Pt₂GeSi in #51, (100) surface, 9.9 Å thick layer by LDA -> electronic DOS in a window of about ±0.2 eV centered on the Fermi energy 0.191 states/eV per atom
SnGeO₄ in #65, neutral O vacancy defect (next to 1 Ge and 2 Sn), 24-atom supercell by PBE -> mean radial displacement of the defect's first coordination shell (positive outward) -0.085 Å, maximum change in position of a host atom 0.180 Å
TaVN₂ in #187 by revTPSS (remark: doubtful: the average over energy may be far from the value at the Fermi level itself, and can even change the other way) -> electronic DOS in a window of about ±0.4 eV centered on the Fermi energy 0.132 states/eV per atom
Ga₃P₂Sb in #44, (010) surface, 18.2 Å thick layer by PBE -> γ_surf 0.7 J/m²
sodium bismuth disulfide (NaBiS₂) in #166, (112̄0) surface, 12.2 Å thick layer by r²SCAN -> γ_surf 0.5 J/m²
epsilon-tantalum(III) nitride in #189, neutral Ta vacancy defect (3-fold site), tantalum-rich, 36 atoms/cell by TPSS (remark: doubtful: it includes the strain energy of another functional's geometry) -> energy of formation 4.6 eV
PtNiGeSi in #31 by SevenNet-l3i5 (machine-learned potential) -> formation energy from the elements -0.5 eV/atom
HfSnTe2Se2, sheet by PBE -> electronic DOS in a window of about ±0.4 eV centered on the Fermi energy 0.289 states/eV per atom
AgMnPO4 in P-1, Sn substituting for P (site 1 of 2), 1 in 4 by TPSS (remark: doubtful: it includes the strain energy of another functional's geometry) -> substitutional energy 3.4 eV
CoCuAl in #216, Pd substituting for Cu, substitution level 1/8 by PBEsol -> a-axis length 5.502 Å, ⟨d_NN⟩ (dopant site, 8-fold coordination) 2.468 Å, relative change in mean atomic volume 2.348 %
Nb₄As₃N in #5 by r²SCAN -> average distance between N and its 6 nearest neighbours 2.468 Å, average distance between As and its 6 nearest neighbours 2.579 Å
Sn₄Ge₃ in #12, (001) surface, 6.1 Å thick layer by PBE (remark: doubtful: it includes the strain energy of another functional's geometry) -> γ_surf 0.2 J/m²